Computed values

Within PET-OMat-S (machine-learned potential), VMnCoSi in F-43m is found to have a lowest optical phonon at the zone centre (negative if imaginary) of 238.5 cm⁻¹.
monoclinic Ni2Co3Fe2 in C2/m was studied in DFT-PBEsol, where its lowest optical phonon at the zone centre (negative if imaginary) equals 158.8 cm⁻¹.
Within EAM (force field), orthorhombic Mo5WTa6 in Immm is found to have a lowest optical phonon at the zone centre (negative if imaginary) of 82.40 cm⁻¹.
Within MACE-MPA-0 (machine-learned potential), rhombohedral InSc2S in R3m is found to have a lowest optical phonon at the zone centre (negative if imaginary) of 83.05 cm⁻¹.